Computed values

Formula; Theory; Energy over the unstrained binaries [meV per cation]
carbon defect in Al18Ga30N48; HSE (32% exact exchange); 9